Computed values

Hf2O (P-3m1, no. 164) | DFT (r2SCAN) | V/N 15.2 Å3/atom
BaScCu8 (R3m), compare: mixture | RPBE | GGA-RPBE atomic volume 19.02 Å3/atom | formation energy computed using the RPBE functional -0.050 eV per atom
Ba2CuNiN2 (P21/m), (100) surface, no spin | DFT (r2SCAN) | surface formation energy 0.48 J/m2
KNi2As2 (C2/m, no. 12) | DFT (r2SCAN) | magnetic moment per atom 0.00 μB/atom
Sr2Ga3Al (P-6m2), (10-13) surface | DFT (r2SCAN) | surface formation energy 0.96 J/m2
(001) WMo2O9 surface (P2_1/m, no. 11) | band alignment in G0W0 (on r²SCAN's bands) | G₀W₀ ionisation potential (IP) 9.69 eV | G0W0 electron affinity of the most stable surface 6.37 eV
sodium aluminum hexahydride (Na3AlH6) (P2_1/c, no. 14) | DFT (r2SCAN) | magnetic moment per atom 0.00 μB/atom
In2TeSe4 (I4/m, no. 87) | r²SCAN+rVV10 | magnetic moment per atom 0.00 μB/atom